Simulation summary

CaLaCuGa (No. 216) / PET-OMat-S (machine-learned potential) (remark: without LO-TO splitting) / top zone-centre optical mode: 173 1/cm